DFT results

2H-MoS2 in P63/mmc, O on S's site next to Ti on Mo's site, 2H polytype, at the measured lattice, charge 0
functional: r²SCAN
remark: such values missed their lab check, which had only other elements
initial-state chemical shift of the sulfur 2p binding energy for one atom 2.4 Å from the centre of the defect, referenced to the perfect lattice: -0.65 eV
initial-state Mo 3d core-level shift (CLS) in binding energy vs. pristine bulk, mean over 2 atoms 2.4 Å from the defect centre: 0.04 eV
initial-state S 2p core-level shift (CLS) in binding energy vs. pristine bulk, mean over 2 atoms 2.7 Å from the defect centre: -0.52 eV
initial-state S 2p core-level shift (CLS) in binding energy vs. pristine bulk, mean over 2 atoms 3.2 Å from the defect centre: -0.51 eV
initial-state Mo 3d core-level shift (CLS) in binding energy vs. pristine bulk, mean over 2 atoms 3.4 Å from the defect centre: -0.20 eV
initial-state S 2p core-level shift (CLS) in binding energy vs. pristine bulk, mean over 2 atoms 3.4 Å from the defect centre: -0.17 eV